DFT results

Compound	Symmetry	Case	Theory	Remark	ΔE_sub [eV]
Ga4PAs3	R3m	Sn substituting for Ga (site 4 of 4), under -0.5% of biaxial strain in the (0001) plane ({111} on the underlying cubic axes), 1 in 16	r2SCAN meta-GGA	doubtful: it includes the strain energy of another functional's geometry	1.75
trigonal AgP2S6Sc	P-31c	calcium substitutional on scandium, 1 in 4	r2SCAN+D3(BJ)	-	1.26
monoclinic C3GeO8	C2	boron substitutional on carbon (site 2 of 2), 1 in 6	MACE-MPA-0 (machine-learned potential)	-	-3.48
Ge6Si	P1	Ga substituting for Ge (site 1 of 12), 1 in 24	optB88-vdW	doubtful: it includes the strain energy of another functional's geometry	0.06
trigonal Hf2Se4Te2Zr	P3m1	phosphorus substitutional on selenium (site 4 of 4), 1 in 16	r2SCAN+D3(BJ)	-	1.90
spinel Ga2MgO4	-	indium substitutional on magnesium, 1 in 4	MACE-MPA-0+D3(BJ) (machine-learned potential)	-	3.46
orthorhombic Ge2Si5	Imm2	carbon substitutional on germanium (site 4 of 4), 1 in 8	MACE-MPA-0 (machine-learned potential)	-	1.51
3C-CSi	F-43m	boron substitutional on silicon, 1 in 27	SevenNet-l3i5 (machine-learned potential)	-	1.46